Computed values

Q: What does DFT (PBE) give for MgCd2S2Se in P3m1 (at 2 GPa)?
A: The lattice constant a is 4.150 Å, the unit-cell parameter c is 10.20 Å, the theoretical density is 4.280 g cm⁻³, the mean nearest-neighbor separation is 2.524 Å and the average distance from the Cd site to its 4 nearest neighbors is 2.568 Å.

Task: estimate the DFT (PBE) result for K6TaNbO16 in C2 (-2% biaxial strain in the (001) plane).
Answer: lattice constant a 10.41 Å, unit cell dimension b 6.762 Å, unit-cell parameter c 10.82 Å, theoretical density 3.371 g cm⁻³, mean nearest-neighbor separation 1.850 Å and minimum first-shell distance around Ta 2.018 Å